Calculated properties

hexagonal VSi2 (#180), boron trapped by the vanadium vacancy, B next to 4 Si and 3 V
functional: DFT-r2SCAN
vibrational energy ħω of B in the fixed host (lowest of three modes): 69 meV
vibrational energy ħω of B in the fixed host (middle of three modes): 91 meV
vibrational energy ħω of B in the fixed host (highest of three modes): 94 meV